Formula & Space group & Case & Functional & Result \\
\hline
ordered In$_{0.75}$Al$_{0.25}$P$_{0.5}$As$_{0.5}$ & Amm2 & - & PET-OMAD-S (machine-learned potential) & wavenumber of the lowest-lying optical phonon at the Brillouin zone centre (negative if imaginary) 43.16 cm⁻¹ \\
ordered Ga$_{0.2}$Al$_{0.8}$P & I-4 & +0.8% biaxial strain in the (001) plane & GGA-PBEsol & wavenumber of the lowest-lying optical phonon at the Brillouin zone centre (negative if imaginary) 131.9 cm⁻¹; average lattice thermal conductivity at room temperature 35.49 W/(m K); lattice contribution to the thermal conductivity normal to the c axis at room temperature 36.06 W/(m K); lattice thermal conductivity κ$_{L}$ along c at room temperature 34.33 W/(m K); directionally averaged lattice thermal conductivity at room temperature without isotope scattering 36.18 W/(m K) \\
PdNi$_{2}$InSb & P3m1 & at 7.5 GPa & r²SCAN & wavenumber of the lowest-lying optical phonon at the Brillouin zone centre (negative if imaginary) 94.22 cm⁻¹ \\
CO2 & R-3m & - & HSE06+D3 & wavenumber of the lowest-lying optical phonon at the Brillouin zone centre (negative if imaginary) 132.6 cm⁻¹ \\
TaW$_{4}$ & R-3m & - & r²SCAN & wavenumber of the lowest-lying optical phonon at the Brillouin zone centre (negative if imaginary) 167.0 cm⁻¹ \\
NbTaW & Imma & - & r²SCAN & wavenumber of the lowest-lying optical phonon at the Brillouin zone centre (negative if imaginary) 106.0 cm⁻¹ \\
BAl$_{3}$P$_{3}$Sb & P3m1 & - & GGA-PBEsol & wavenumber of the lowest-lying optical phonon at the Brillouin zone centre (negative if imaginary) 48.69 cm⁻¹ \\
ordered Al$_{0.5}$In$_{0.5}$As$_{0.5}$Sb$_{0.5}$ & R3m & - & GGA-PBEsol & wavenumber of the lowest-lying optical phonon at the Brillouin zone centre (negative if imaginary) 44.16 cm⁻¹; average lattice thermal conductivity at room temperature 16.31 W/(m K); lattice contribution to the thermal conductivity normal to the c axis at room temperature 17.37 W/(m K); lattice thermal conductivity κ$_{L}$ along c at room temperature 14.19 W/(m K); directionally averaged lattice thermal conductivity at room temperature without isotope scattering 16.41 W/(m K) \\
ordered MgSe$_{0.5}$Te$_{0.5}$ & R3m & -3.6% biaxial strain in the (0001) plane & PET-OMat-S (machine-learned potential) & wavenumber of the lowest-lying optical phonon at the Brillouin zone centre (negative if imaginary) 41.38 cm⁻¹ \\
Hf3ZrTi2Au3Cu3 & Cmm2 & +1.2% uniaxial strain along [001] & GGA-PBEsol & wavenumber of the lowest-lying optical phonon at the Brillouin zone centre (negative if imaginary) 53.10 cm⁻¹ \\
monoclinic indium orthoniobate & - & at 2 GPa & GGA-PBEsol & wavenumber of the lowest-lying optical phonon at the Brillouin zone centre (negative if imaginary) 116.8 cm⁻¹ \\
L12 Ni$_{3}$Sn & Pm-3m & - & WC & wavenumber of the lowest-lying optical phonon at the Brillouin zone centre (negative if imaginary) 174.9 cm⁻¹ \\
Ge$_{5}$Si$_{2}$C & P3m1 & +0.75% uniaxial strain along [11-20] & GGA-PBEsol & wavenumber of the lowest-lying optical phonon at the Brillouin zone centre (negative if imaginary) 57.37 cm⁻¹ \\
VReP$_{2}$ & P-3m1 & - & HSE & wavenumber of the lowest-lying optical phonon at the Brillouin zone centre (negative if imaginary) 170.8 cm⁻¹ \\
SOCl$_{2}$ (sulfurous oxychloride) & P2$_{1}$/m & at 1 GPa & HSE06+D3(BJ) & wavenumber of the lowest-lying optical phonon at the Brillouin zone centre (negative if imaginary) 46.82 cm⁻¹ \\
Li2CdSnS4 & I-42m & - & r²SCAN & wavenumber of the lowest-lying optical phonon at the Brillouin zone centre (negative if imaginary) 72.52 cm⁻¹; relative permittivity ε$_{r}$ (electronic contribution, averaged over directions) 4.689; mean long-wavelength refractive index 2.166; birefringence (n$_{e}$ − n$_{o}$) -0.088 \\
TaB2F8 & C2/m & on the lattice of VB2F8 & rVV10 & wavenumber of the lowest-lying optical phonon at the Brillouin zone centre (negative if imaginary) 77.66 cm⁻¹ \\
ordered Mg$_{0.4}$Cd$_{0.4}$Hg$_{0.2}$Te & R3m & -1.2% biaxial strain in the (0001) plane & GGA-PBEsol & wavenumber of the lowest-lying optical phonon at the Brillouin zone centre (negative if imaginary) 17.36 cm⁻¹ \\
2H-silver aluminium oxide & - & +0.75% uniaxial strain along [1-100] & r²SCAN & wavenumber of the lowest-lying optical phonon at the Brillouin zone centre (negative if imaginary) 47.44 cm⁻¹; average lattice thermal conductivity at room temperature 41.66 W/(m K); lattice contribution to the thermal conductivity normal to the c axis at room temperature 44.39 W/(m K); lattice thermal conductivity κ$_{L}$ along c at room temperature 36.21 W/(m K); directionally averaged lattice thermal conductivity at room temperature without isotope scattering 42.22 W/(m K) \\
Ca$_{5}$OSe$_{4}$ & I-4m2 & - & HSE & wavenumber of the lowest-lying optical phonon at the Brillouin zone centre (negative if imaginary) 30.52 cm⁻¹ \\
YIrSi$_{3}$ & I4mm & - & GGA-PBEsol & wavenumber of the lowest-lying optical phonon at the Brillouin zone centre (negative if imaginary) 111.7 cm⁻¹ \\
NbMo$_{2}$ & Cmcm & - & PET-OMAD-S (machine-learned potential) & wavenumber of the lowest-lying optical phonon at the Brillouin zone centre (negative if imaginary) 141.0 cm⁻¹ \\
ordered Zr$_{0.5}$Ti$_{0.5}$PtSi & P-4m2 & -4.5% biaxial strain in the (001) plane & GGA-PBEsol & wavenumber of the lowest-lying optical phonon at the Brillouin zone centre (negative if imaginary) 103.6 cm⁻¹ \\
purple plague (AuAl2) & Fm-3m & +1.2% biaxial strain in the (001) plane & HSE & wavenumber of the lowest-lying optical phonon at the Brillouin zone centre (negative if imaginary) 222.0 cm⁻¹ \\